Computed values

crystal	system	functional	remark	interatomic distance between bonded O and H atoms [Å]	interatomic distance between bonded O and Si atoms [Å]	O–Al bond length to the adsorbate [Å]	r(H···O) as hydrogen-bond donor [Å]
α-cristobalite SiO2(101) with 4.9 single silanols per nm²	surface O atom (bonded to H and Si, and to Al of the adsorbate; donating an H bond to O; level with the adsorbate-free surface's top heavy atom) beside the adsorbed product of the step O-AlMe(OiPr)* + O3 → O-Al(OiPr)(OOOMe)* (earlier: AlMe2(OiPr) monomer binds at O-H and loses Me as CH4), coverage 0.61 per nm²	r2SCAN+rVV10	the product may have lower forms	1.01	1.67	1.88	1.56